First-principles data

Ta₂WMoP₄ (P-6m2) was studied in r²SCAN, where its electron-phonon resistivity at 300 K equals 17 uOhm cm.
Within GGA-PBEsol, LaPtGeN (P4/nmm) is found to have an electron-phonon resistivity at 300 K of 52 uOhm cm.
Within GGA-PBEsol, Cu₆Zn₂N (Fm-3m) is found to have an electron-phonon resistivity at 300 K of 50 uOhm cm.
Within r²SCAN, RuSi (Pnma) is found to have an electron-phonon resistivity at 300 K of 36 uOhm cm.
SrRuGe₃ (I4mm) was studied in r²SCAN, where its electron-phonon resistivity at 300 K equals 53 uOhm cm.
Within r²SCAN, NbPdZn₂ (P4/mmm) is found to have an electron-phonon resistivity at 300 K of 14 uOhm cm.
ZnNiP (P4/nmm) was studied in r²SCAN, where its electron-phonon resistivity at 300 K equals 20 uOhm cm.
RuNi (Pmmn) was studied in GGA-PBEsol, where its electron-phonon resistivity at 300 K equals 10 uOhm cm.